Calculated properties

LaLuV2O6 (space group P21) by r²SCAN+U => shear modulus μ 61 GPa, modulus of elasticity in tension 166 GPa